{"formula": "Mn_Si substitutional defect at the Σ11 (113) symmetric [11̄0]-tilt grain boundary in fluorite CoSi₂", "case": "substitutional at a Si site 1.4 Å from the GB plane, one solute per 0.94 nm²", "xc": "DFT-r2SCAN", "remark": "not checked against measurements", "segregation energy from a substitutional site in bulk CoSi2 (negative if bound) [eV]": -0.62}